the reaction Ru(chd)(CO)3* + O* → Ru(chd)(CO)2* + CO2* on Ru(10-15), chd: 1,3-cyclohexadiene by optB88-vdW//rev-vdW-DF2 (remark: this method puts whole depositions too far uphill) → reaction energy with each species adsorbed separately -0.31 eV
surface reaction Al(C2H5)2F_ads → Al(C2H5)2_ads + F_ads on RuAl(110), Al/Ru termination by rev-vdW-DF2 (remark: this method puts whole depositions too far uphill) → reaction energy with each species adsorbed separately 0.58 eV
bare GaP(110) slab, etch step *PH2 + *PH → *P + PH3(g) (PH3 forming from PH2 and a neighbouring PH; once the site has reacted with 3 HF), 1.25 nm² slab model by r2SCAN+rVV10 (remark: not checked against measurements; the initial surface may have a lower form; the product's form varies between like surfaces) → reaction energy for infinitely separated products 1.87 eV, E(adsorbed products) − E(reactants), before desorption 0.45 eV
cyclo[C(CH2)CHCHCHCH]_ads → cyclo[C(CH)CHCHCHCH]_ads + H_ads at the rhodium (100) surface by RPBE//rev-vdW-DF2 (remark: not checked against measurements) → reaction energy with each species adsorbed separately 0.46 eV
dissociation of adsorbed SiH2Cl2 into SiH2Cl* and Cl* on the Ni/Si-terminated (111) surface of NiSi at a Cp precoverage of 1.9 nm⁻², lateral cell area: 1.54 nm² by r2SCAN+rVV10//rev-vdW-DF2 (remark: not checked against measurements; an adsorbed state may be short-lived) → reaction energy with each species adsorbed separately -1.65 eV
Ge(110):H (1 H per top Ge), etch step (*Ge)(*GeH)2GeCl + Cl2(g) → (*Ge)(*GeH)GeCl2 + *GeHCl (Cl2 breaking the Ge-Ge chain bond), 1.36 nm² slab model by r2SCAN+rVV10 (remark: not checked against measurements; a ligand bridges two atoms, which the equation doesn't show; other bonds change too) → reaction energy ΔEr (product relative to isolated reactants) -0.83 eV
H2O* dissociation to OH* + H* on Cl/Mo(110) with 8.9 Cl atoms/nm², lateral cell area: 1.12 nm² by RPBE//rev-vdW-DF2 (remark: not checked against measurements; the layer rearranges into a higher form than its reference, and a lower one may exist) → reaction energy with each species adsorbed separately 0.00 eV
the reaction CH3CH2OH* → CH2CH2OH* + H* on Ir(111) precovered with 1.9 (EtCp) per nm², 1.61 nm² cell by rev-vdW-DF2 (remark: not checked against measurements) → reaction energy with each species adsorbed separately 0.02 eV
the reaction Cu(P(CH3)3)(Cp)* + O* → Cu(cyclo[CCHCHCHCH])(P(CH3)3)* + OH* on Cu(111) by rev-vdW-DF2 (remark: this method puts whole depositions too far uphill; an adsorbate's ring lies on the surface, and has nearly left its metal) → reaction energy with each species adsorbed separately -0.50 eV
4H-SiC(0001):OH (one OH per top Si), reaction O-H* + SiH3(NiPr2) → O-SiH3* + HNiPr2 (first ligand exchange), lateral cell area of 0.98 nm² by RPBE//r2SCAN+rVV10 (remark: not checked against measurements; on the hexagonally stacked one of this polytype's two terraces; the by-product is still bonded) → reaction energy ΔE, separated reactants → adsorbed products (before desorption) 1.40 eV
elementary step Co(CH2CHCH2)(CO)3* → Co(CH2CHCH2)(CO)2* + CO* on CoSi2(110) with mixed Co/Si termination by optB88-vdW//rev-vdW-DF2 (remark: this method puts whole depositions too far uphill; an adsorbed state has a lower form, perhaps behind a barrier) → reaction energy with each species adsorbed separately -2.52 eV
otherwise unpassivated Si(001)-(2×1) with Ge in the topmost layer, reaction AsH2* → AsH* + H* (decomposition of an adsorbed fragment; the group's H moves to a surface Ge atom that is two bonds from its site, and its As atom bonds to a surface Ge atom that is two bonds from its site) at the two atoms of one dimer (Ge-AsH2 and Ge-H), lateral cell area of 2.36 nm² by RPBE//r2SCAN+rVV10 (remark: not checked against measurements; a bare dimer is flat rather than buckled in some state) → reaction energy to the product, at the best site found -0.18 eV
amorphous GeS2, reaction Ge-S + HBr → Ge-Br + H-S of one molecule with one Ge-S bond, mean over 3 typical bonds by r2SCAN+rVV10 (remark: this method missed its lab check on reaction energies; a learned potential made the glass) → reaction energy ΔE referenced to the isolated molecule and the bare glass, negative if favorable -0.06 eV
Al–N(CH3)2 bond cleavage in Al(N(CH3)2)* to give Al* + N(CH3)2* on the Al-terminated (100) surface of NiAl by rev-vdW-DF2 (remark: this method puts whole depositions too far uphill) → reaction energy with each species adsorbed separately -0.43 eV
amorphous Si2N2O surface with 1.7 NH2/nm², 3.4 OH/nm² and 3.4 NH/nm², etch step (*NH)2(*O)Si(OH) + HCl(g) → (*NH)2SiCl(OH) + *OH (HCl breaking the Si-O back bond), Si site, starting coordination 2 O (1.62, 1.66 Å) + 2 N (1.70, 1.73 Å), rupture of the 1.66 Å bond, lateral cell area 1.18 nm² by HSE06-D3(BJ)//r2SCAN+rVV10 (remark: not checked against measurements; one patch of a glass that a learned potential made; one site of one small amorphous model; the surface is metastable, as it has a lower form) → E(product) − E(separated reactants) at the best site found -0.35 eV
hydroxylated α-Al2O3(0001), with 15.3 bridging OH per nm², reaction O-H* + O-Zr(NEtMe)3* → (O)2Zr(NEtMe)2* + HNEtMe (later ligand exchange; following O-H* + Zr(NEtMe)4 → O-Zr(NEtMe)3* + HNEtMe; the grafted Zr is bonded to one O and two OH of the surface), 1.37 nm² cell by HSE06-D3(BJ)//r2SCAN+rVV10 (remark: not checked against measurements) → ΔE_rxn (to separated products) 0.67 eV, reaction energy to the separated products, at the best site found 0.12 eV, reaction energy to the bound products, pre-desorption -0.23 eV, desorption energy of the gas-phase product 0.90 eV
the reaction cyclo[CCHCH2CHCHCHCHCH]* → cyclo[CCCH2CHCHCHCHCH]* + H* on Al/Cu-terminated θ-CuAl2(101) by RPBE//rev-vdW-DF2 (remark: not checked against measurements) → reaction energy with each species adsorbed separately 0.05 eV
hydrogenated amorphous silicon, with 10% H (modelled as H12Si108), reaction Si-H + NH3 → Si-NH2 + H2 of one molecule with one Si-H bond, at one 1.51 Å bond picked for a low product, with the attacked Si bonded to 1 H and 3 Si, and the leaving H to 1 Si by r2SCAN+rVV10 (remark: this method missed its lab check on reaction energies; a learned potential made the glass; some cells of the glass have a lower form) → energy of reaction (referenced to the free gas and pristine glass, with the byproduct desorbed to the gas phase, negative when favorable) -0.52 eV
Langmuir–Hinshelwood step HI* + O* → OH* + I* on Si-terminated Mo5Si3(110) by rev-vdW-DF2 (remark: not checked against measurements) → reaction energy with each species adsorbed separately -1.28 eV
LaF3 surface with (0001) orientation, ligand transfer F* + Zn(CH3)2 → CH3* + ZnF(CH3), which hands CH3 to a top La atom (originally bonded to 9 F), A = 1.33 nm² per surface cell by r2SCAN+rVV10 (remark: not checked against measurements; the ligand ends on another atom) → ΔE_rxn (separated reactants → separated products) 1.86 eV, product desorption energy 0.99 eV
α-cristobalite SiO2(101) surface with 4.9 single silanol groups/nm², reaction O-InEt2* + H2O → O-InEt(OH)* + C2H6 (co-reactant's ligand exchange; following O-H* + InEt3 → O-InEt2* + C2H6; the grafted In is bonded to one O and one OH of the surface), lateral cell size 1.63 nm² by RPBE//r2SCAN+rVV10 (remark: not checked against measurements) → ΔE_rxn (separated reactants → separated products) -0.65 eV, ΔE from infinitely separated reactants to infinitely separated products for the best of the sites tested -1.15 eV, ΔE (separated reactants → adsorbed products, before desorption) -0.58 eV, desorption energy of the gas-phase product -0.07 eV
reaction AlH2(N(CH3)3)* → AlH(N(CH3)3)* + H* on Al/Cu-terminated η2-CuAl(001) (axes b < c < a) by optB88-vdW//rev-vdW-DF2 (remark: this method puts whole depositions too far uphill) → reaction energy with each species adsorbed separately 0.17 eV
bare InAs(110), etch step (*As)(*AsCl)(*Cl)2InCl → the surface without it + InCl3(g) (InCl3 leaving; once the site has reacted with 3 Cl2), 1.57 nm² cell by rev-vdW-DF2//r2SCAN+rVV10 (remark: not checked against measurements) → E_rxn to the isolated products 0.94 eV
elementary step Ti(N(CH3)2)2Cl2* → Ti(N(CH3)2)Cl2* + N(CH3)2* on the Si/Ti-terminated Ti5Si3(0001) surface by optB88-vdW//rev-vdW-DF2 (remark: this method puts whole depositions too far uphill; the program warned about an electronic state) → reaction energy with each species adsorbed separately -0.83 eV